1. initially clean amorphous InGaZnO₄ after adsorption of 7.7 HBr/nm², removal of one surface atom as GaBr3(g), 1.16 nm² cell: RPBE//r2SCAN+rVV10 (remark: not checked against measurements; a rebuilt layer, which a real surface needn't reach; an upper bound; one patch of a glass that a learned potential made) removal energy (at the easiest site found, with any ligands taken from the surface) -0.04 eV
2. removal of one chlorine atom from an isolated SiClI₂ molecule to leave SiI₂: ωB97M-V//ωB97X-D3(BJ) (remark: not checked against measurements) bond dissociation energy at 0 K 2.87 eV
3. silicon carbide [P6₃mc, No. 186], cleavage fracture on (0001) planes, 4H polytype, cut between atomic planes 1.89 Å apart, with Si outermost on one side and C on the other: HSE06 on r2SCAN geometries (remark: not checked against measurements; may depend on the slab's thickness) relaxed work of separation (both faces together, in the 1×1 cell) 7.22 J/m²
4. CH₃NH₂* → CH₃NH* + H* on the Al-terminated θ-CuAl₂(001) surface: harmonic transition-state theory on optB88-vdW//rev-vdW-DF2 (remark: the same calculation in rev-vdW-DF2 missed its lab check on barriers) log10 of the forward rate constant in s⁻¹ (200 °C) 6.0, log10 of the forward rate constant in s⁻¹ (300 °C) 7.3, log10 of the forward rate constant in s⁻¹ (400 °C) 8.2, log10 of the backward rate constant in s⁻¹ (300 °C, per site at unit coverages) 3.0, log10 of the reaction probability per collision from the gas (300 °C) -0.3
5. GaAs (F-43m) with Sn on 3.7% of the Ga sites (8.1×10²⁰ cm⁻³), periodic array of neutral dopants, at the undoped r2SCAN lattice, no spin-orbit coupling: r2SCAN (remark: not checked against measurements) number of free electrons per dopant 1
6. free pair of neutral bromine and platinum atoms, lowest electronic state found, classical scattering by the repulsive part of the potential, by centre-of-mass energy: scalar-relativistic LDA (remark: not checked against measurements) momentum-transfer cross section (at 100 eV) 4.78 Å², momentum-transfer cross section (at 300 eV) 3.19 Å², momentum-transfer cross section (at 1000 eV) 1.84 Å², momentum-transfer cross section (at 3000 eV) 1.01 Å²
7. alpha-aluminum oxide [R3̄c, No. 167], C dopant on an Al site, neutral, 1 unpaired electron, C relaxed off the site, averaged over directions: PBEsol (partly with r2SCAN force constants) + T-matrix and Boltzmann transport (remark: the same calculation in r2SCAN missed its lab check; leaves out scattering by the defect's spin or reorientation) lattice thermal conductivity at 300 K (1e17 defects/cm³) 36.5 W/(m K), lattice thermal conductivity at 300 K (1e18 defects/cm³) 36.4 W/(m K), lattice thermal conductivity at 300 K (1e19 defects/cm³) 35.7 W/(m K), lattice thermal conductivity at 300 K (1e20 defects/cm³) 30.7 W/(m K), lattice thermal conductivity at 300 K (1e21 defects/cm³) 18.8 W/(m K)
8. gaseous NF3, name: nitrogen trifluoride: binary-encounter-Bethe (BEB) theory on Hartree-Fock orbitals with an ωB97M-V threshold (remark: not checked against measurements) total electron-impact ionization cross section at 200 eV 4.19 Å², total electron-impact ionization cross section at 500 eV 2.86 Å², total electron-impact ionization cross section at 1000 eV 1.85 Å²
9. aqueous [Sr(OH)(H2O)7]⁺, distorted square antiprismatic, singlet: ωB97M-V/SMD//B3LYP-D4 with no outer waters Wiberg bond order from Sr to hydroxide 0.05, lowest Wiberg bond order from Sr to water 0.04, highest Wiberg bond order from Sr to water 0.05
10. CH₂CCH* → CH₂C* + CH* on the Ni/Si-terminated NiSi(010) surface (b < a < c): r2SCAN+rVV10//rev-vdW-DF2 (remark: not checked against measurements) reaction energy (each species adsorbed separately) 0.00 eV
11. diamond cubic silicon, interstitial Nb, charge +1, spin 1, about C3v symmetry, nucleus: Si with 4 Si at 2.34 to 2.46 Å and 1 Nb at 2.81 Å, 2.81 Å from the atom with the most spin, mean of 3 alike: HSE06 (remark: sensitive to the k-mesh; the isotropic part lacks core polarization) principal ²⁹Si hyperfine value (smallest in size) -3.18 MHz, principal ²⁹Si hyperfine value (middle in size) 3.40 MHz, principal ²⁹Si hyperfine value (largest in size) 4.33 MHz
12. bare W(110) surface, C atom (bonded to H and 2 C, and to 2 W of the surface; C-C 1.46 to 1.47 Å, C-surface W 2.43 to 2.45 Å; one of 2 alike) of intact adsorbed PhSH, coverage 0.88 per nm²: r2SCAN ΔSCF on r2SCAN+rVV10 geometries (remark: not checked against measurements; at best metastable, as a reacted form is lower) core-level C 1s binding-energy shift (relative to C bonded to H and 2 C in gaseous PhSH, 1.39 and 1.40 Å from its heavy neighbours, after adding the adsorbate-free surface's work function) -0.61 eV, initial-state part of the C 1s shift (relative to C bonded to H and 2 C in gaseous PhSH, 1.39 and 1.40 Å from its heavy neighbours, after adding the adsorbate-free surface's work function) 2.19 eV, final-state (screening) part of the C 1s shift (relative to C bonded to H and 2 C in gaseous PhSH, 1.39 and 1.40 Å from its heavy neighbours, after adding the adsorbate-free surface's work function) -2.80 eV
13. reaction Ru(EtCp)(dmpd)* → Ru(CH3C(CH)CHC(CH2)CH3)(EtCp)* + H* on Ru(0001) precovered with 0.6 dmpd per nm², 1.59 nm² cell, dmpd: 2,4-dimethylpentadienyl: RPBE//rev-vdW-DF2 (remark: it binds differently on the clean surface) energy of the transition state less that on the clean surface, both relative to the gas 1.08 eV
14. pristine Cu(111), reaction [C6H6N]* + Ru(EtCp)2 → EtCp* + [C6H6N]Ru(EtCp) (Ru(EtCp)2 = bis(ethylcyclopentadienyl)ruthenium) at a full inhibitor layer of aniline (bound by aniline → C6H6N* + ½ H2; 5.4 per nm²), less one molecule per cell,, 1.48 nm² cell, gas at 10 Pa: transition-state theory on optB88-vdW//r2SCAN+rVV10 (remark: not checked against measurements; a higher saddle may lie on the way; a surface atom is drawn up, over an unknown barrier; no saddle was found; the products lie above the transition state; with estimated vibrations) log10 of the net rate per site in s⁻¹, ignoring competing reactions (150 °C) -43.0, log10 of the net rate per site in s⁻¹, ignoring competing reactions (250 °C) -34.2, log10 of the net rate per site in s⁻¹, ignoring competing reactions (350 °C) -28.2
15. the reaction acac* + NH3* → Hacac* + NH2* on Rh(211), Hacac: acetylacetone (enol), acac: acetylacetonate: rev-vdW-DF2 (remark: not checked against measurements) reaction energy (each species adsorbed separately) -0.10 eV
16. bare Co(0001), surface Co atom (bonded to 9 Co, and to C of the adsorbate; 0.1 Å above the adsorbate-free surface's top heavy atom) beside reacted MgCp2 (split into C5H5Mg (on Co) and C5H5 (on Co)), coverage 1.19 per nm²: r2SCAN+rVV10 (remark: other products may be lower) shortest bond length Co-Co 2.43 Å, longest bond length Co-Co 2.53 Å, bond length Co-C (to the adsorbate) 2.01 Å
17. single Cu atom adsorbed on the Mo(110) surface at a biaxial tensile strain of 1.5%: RPBE (remark: the same calculation in r2SCAN+rVV10 missed its lab check on metal adatoms) adsorption energy from the free atom (negative if bound) -2.940 eV
18. amorphous In-Zn oxide (In:Zn = 2:1), O atom (bonded to 3 In and 1 Zn; 3.03 Å from the defect) (the lower in coupling of 2 such) at interstitial H (charge -1; as H on metal; nearest metals Zn at 1.7 Å, In at 1.8 Å, Zn at 3.0 Å, In at 3.2 Å and In at 3.3 Å): LAK on r2SCAN geometries (remark: such values missed their lab check; a learned potential made the glass; usually not the lowest form at this charge) quadrupole coupling C_Q of ¹⁷O 2.56 MHz
19. wurtzite Al₀.₆₇Sc₀.₃₃N with 8.33% Ga on the cation sublattice, (0001) film at +1% biaxial strain, one quasi-random Al28Sc16Ga4N48 cell, single domain: PBEsol (remark: the same calculation in r2SCAN+rVV10 missed its lab check) piezoelectric constant d33,f of a clamped film (along its normal) 18.35 pm/V
20. As in place of one Si atom 2.6 Å below the Si-terminated MnP-type RhSi(011) surface, axes b < a < c: rev-vdW-DF2 (remark: this method missed its lab check on pure metals) substitution energy (As taken from gaseous AsH3 minus 3/2 H2, Si returned to solid Si) 0.07 eV, segregation energy (from the like site 4.2 Å deep, negative if this site is favored) 0.17 eV
21. a-HfO₂ (6.7 OH/nm²), reaction [C6H5N]H* + HfCp2Me2 → [C6H5N]Hf(C5H5)2Me* + CH4 (HfCp2Me2 = bis(cyclopentadienyl)dimethylhafnium) at a full inhibitor layer of aniline (bound by aniline + OH* → C6H6N* + H2O; 4.2 per nm²), less one molecule per cell,, 1.19 nm² cell: rev-vdW-DF2//r2SCAN+rVV10 (remark: not checked against measurements; one patch of a glass that a learned potential made) transition-state energy (relative to the separated reactants) 1.16 eV, activation barrier (from the adsorbed state) 1.83 eV, reaction energy (from the separated reactants to the adsorbed products) 0.25 eV, reaction energy (from the separated reactants to the separated products) -0.52 eV
22. reaction Ti(N(CH3)2)2(CH3)Cl* + H* → Ti(N(CH3)2)2Cl* + CH4* on Al-terminated γ-TiAl(110): harmonic transition-state theory on rev-vdW-DF2 (remark: this method missed its lab check on barriers) log10 of the forward rate constant in s⁻¹ (200 °C, per site at unit coverages) -0.1, log10 of the forward rate constant in s⁻¹ (300 °C, per site at unit coverages) 2.3, log10 of the forward rate constant in s⁻¹ (400 °C, per site at unit coverages) 4.0, log10 of the backward rate constant in s⁻¹ (300 °C, per site at unit coverages) -3.0
23. dissociative electron ionisation of an isolated AlI₂ molecule giving neutral AlI, I⁺ and 2 outgoing electrons: PBE0-D3(BJ)//ωB97X-D3(BJ) (remark: not checked against measurements) thermochemical threshold energy at 0 K 12.21 eV
24. N on O's site in amorphous In-Ga-Zn oxide (In:Ga:Zn = 4:2:3), charge +1, as N bonded to an O, with O bonded to Zn at 1.98 Å, In at 2.12 Å, Zn at 2.30 Å, and N bonded to Ga at 1.98 Å, Zn at 2.05 Å, In at 2.24 Å: r2SCAN (remark: a learned potential made the glass) O-N bond length 1.561 Å, highest harmonic wavenumber of the defect's atoms, with the host held 699 cm-1, Bader charge of that O -0.92 e, Bader charge of that N -0.89 e